Calculated properties

compound, space group, theory, result
Ba4Rh2AgZn, P-6m2, r²SCAN+rVV10, volume per atom 37.3 Å³/atom
C3H3N3S3, P-1, r²SCAN+rVV10, m_e* at 18° from the (010) plane normal 1.8 m_0; electron effective mass along a direction 27° from [10−1] 1.8 m_0; electron effective mass along a direction 10° from [1−11] 3.6 m_0